Calculations on the Ge_Mg defect in Mg1 O2 Zn1 (Pmc2₁) (chemically ordered alloy) with DD-RSH-CAM (remark: this charge state isn't settled) yield a nearest-neighbor Ge-O distance (charge state +2) of 1.76 Å, an off-center displacement of Ge (charge state +2) of 0.03 Å, a nearest-neighbor Ge-O distance (charge state 0) of 1.89 Å and an off-center displacement of Ge (charge state 0) of 0.04 Å.